YCo<sub>2</sub>Ga<sub>3</sub> (space group No. 191) by DFT-r2SCAN -> transport spin polarisation P<sub>t</sub> (negative for minority spin) 0.00 %, lowest plasma frequency ω<sub>p</sub> along any direction 1.37 eV, largest principal plasma frequency 2.46 eV, resistivity × mean free path (ρλ) 35.6 10⁻¹⁶ Ω m², best-axis ρλ product 19.9 10⁻¹⁶ Ω m², product of bulk resistivity and mean free path along the least favourable axis 58.7 10⁻¹⁶ Ω m²
Mg<sub>6</sub>Au (space group No. 63), (110) facet by DFT-r2SCAN -> specific surface energy 0.81 J/m^2